{"compound": "monoclinic HfO2", "space_group": "P21/c", "system": "F on O's site next to a vacancy of O, on the O site with 3 Hf neighbours at a mean 2.08 Å and the O site with 3 Hf neighbours at a mean 2.08 Å, net spin 0 μB at charge +3 and 1 μB at charge +2", "method": "r2SCAN", "remark": "the pair isn't bound at some charges; the host also self-traps holes; such values missed their lab check", "emission width at 0 K (hole capture at charge +2) [eV]": 0.50}
{"compound": "4H-SiC", "system": "Si vacancy paired with a F substitutional on C, on the hexagonal site of C and the quasi-cubic site of Si, net spin 0 μB at charge -1 and 1 μB at charge -2, in a metastable form at charge -2", "method": "HISS", "remark": "such values missed their lab check", "emission width at 0 K (hole capture at charge -2) [eV]": 0.49}
{"compound": "GaN", "system": "interstitial Mo atom, net spin 0 μB at charge +4 and 1 μB at charge +3, in a metastable form at charge +3", "method": "HSE06", "remark": "such values missed their lab check", "emission width at 0 K (electron capture at charge +4) [eV]": 0.45}
{"compound": "m-ZrO₂", "system": "W substitutional on Zr, net spin 0 μB at charge +2 and 1 μB at charge +1", "method": "HSE06", "remark": "the host also self-traps holes; such values missed their lab check", "emission width at 0 K (hole capture at charge +1) [eV]": 0.54}
{"compound": "alpha-quartz SiO2", "space_group": "P3221", "system": "As on O's site, net spin 1 μB at charge 0 and 0 μB at charge -1", "method": "DD-r2SCAN", "remark": "a lower state was found; such values missed their lab check", "emission width at 0 K (electron capture at charge 0) [eV]": 0.62, "emission width at 0 K (hole capture at charge -1) [eV]": 0.62}
{"compound": "Si", "system": "interstitial H atom paired with an interstitial Fe atom, net spin 3 μB at charge +2 and 2 μB at charge +1, in a metastable form at charge +2", "method": "DD-r2SCAN", "remark": "one charge would lose its carrier to a band; such values missed their lab check", "emission width at 0 K (electron capture at charge +2) [eV]": 0.14}
{"compound": "β-Si₃N₄", "space_group": "P6₃/m", "system": "Re substitutional on Si, net spin 2 μB at charge +1 and 1 μB at charge 0", "method": "HISS", "remark": "such values missed their lab check", "emission width at 0 K (electron capture at charge +1) [eV]": 0.49, "emission width at 0 K (hole capture at charge 0) [eV]": 0.49}